Calculated properties

According to DFT-HSE06, KLaPdO3 (C2/m, monoclinic) has a calculated band-gap energy of 2.2 eV.
At the DFT-r2SCAN level, RbCrON (I212121) shows a largest atomic magnetic moment of 1.58 μB, a Js of 0.00 T, a Fermi-level spin polarization magnitude of 0.0 % and an energy gain of the FM state over the most stable alternative spin configuration of -5 meV per magnetic atom.